vdW-DF3-opt2 gives LaHBr (space group R-3m) a net magnetization of 0.00 μB per atom.

In the lab, MnS2 (Pa-3) shows a formation enthalpy of -223.8 kJ/mol (hauserite, 298.15 K). r2SCAN+rVV10 predicts that pyrite-type MnS2 has a ΔEf of -0.74 eV/atom.

DFT (r2SCAN) gives LuScIrZn (space group P4/nmm) a mass per unit volume of 10.81 g/cm³, a crystal binding energy relative to isolated atoms of 4.99 eV/atom and a density of states at the Fermi energy of 0.512 per eV per atom.

hybrid DFT (HSE06) predicts that Ba3SrI8 (space group I4/mmm) has a calculated E_gap of 4.16 eV.

r2SCAN+U gives Sr2MnNF5 (space group C2/m) a site magnetic moment (max.) of 2.80 μ_B, a magnetic polarization J of 0.00 T and an energy advantage of parallel spin alignment over the best alternative arrangement of -251 meV per magnetic atom.

r2SCAN+U gives MnCrO3 (space group Cc) a mass per unit volume of 5.16 g/cm³ and an energy above the convex hull of competing phases of 48 meV/atom.

DFT-PBE gives ordered Ga0.5Al1.5O3 (space group P2) a shear elastic modulus of 126.6 GPa and a Young's modulus of 319 GPa.

When MgWO4 (P2/c) is measured, the formation enthalpy is -2.6172 eV/atom (298 K). hybrid DFT (HSE06) predicts that MgWO4 (space group P63mc) has a ΔEf of -2.44 eV/atom.

DFT (r2SCAN) gives LiBePO4 (space group I-4) a mass per unit volume of 2.70 g/cm³, an energy above the convex hull of competing phases of 12 meV/atom and a crystal binding energy relative to isolated atoms of 5.56 eV/atom.

r2SCAN+rVV10 predicts that Bi2HgTe4 (space group P63mc) has an average volume per atom of 35.4 Å^3/atom.

DFT (r2SCAN) predicts that GdUPt2 (space group Amm2) has a ΔEf of -1.07 eV/atom.

hybrid DFT (HSE06) gives Cs2Sb (space group I4/m) a calculated E_gap of 0.39 eV.

hybrid DFT (HSE06) predicts that Sr2(CO3)(SO3) (space group Pm) has a calculated E_gap of 6.28 eV.

PBEsol+DMFT at 600 K, paramagnetic gives FeTe (space group I-4m2) (double counting: following, kelvin: 600) a PM-phase electronic gap within DMFT of 1.0 eV, a maximum persistent local moment μ_loc (one Cartesian component, paramagnetic DMFT) of 3.7 μ_B and a largest instantaneous local magnetic moment along one axis from DMFT of 3.79 μ_B.

hybrid DFT (HSE06) predicts that Ca2CuZn2Sb3 (space group P63/mmc) has a net magnetization of 0.00 μB per atom.

a learned potential, on a structure that the potential relaxed and DFT didn't gives Li6GaSi (space group R-3m) a MLIP-relaxed volume (no DFT relaxation) of 15.12 Å^3/atom, a MLIP formation energy (MLIP-relaxed structure, no DFT relaxation) of -0.212 eV/atom and a MLIP energy above competing phases (MLIP-relaxed structure, no DFT relaxation) of 56 meV/atom.

DFT (r2SCAN) predicts that Co2Ni (space group Pnma) has an average volume per atom of 10.7 Å^3/atom.

DFT (r2SCAN) predicts that K2Pd2Sn (space group P-3m1) has a net magnetization of 0.00 μB per atom.

hybrid DFT (HSE06) gives (P2I4)(NH3) (space group P1) a calculated E_gap of 2.86 eV.

r2SCAN+rVV10 predicts that Rb2PdICl5 (space group I4mm) has an average volume per atom of 28.1 Å^3/atom.

r2SCAN+rVV10 gives Sr2C3ON4(CO3) (space group P1) a mass per unit volume of 3.45 g/cm³ and a crystal binding energy relative to isolated atoms of 6.02 eV/atom.

PBE0 gives Engel's salt (KMgH9C2O10) a calculated E_gap of 7.56 eV.

vdW-DF3-opt2 gives Mg4O3(OH)2 (space group P-3m1) an average volume per atom of 8.7 Å^3/atom.

DFT (r2SCAN) gives NiV2Se4 (space group C2/m) a site magnetic moment (max.) of 1.83 μ_B, a magnetic polarization J of 0.00 T, a spin polarization ratio at the Fermi energy (absolute value) of 0.0 % and an energy advantage of parallel spin alignment over the best alternative arrangement of -20 meV per magnetic atom.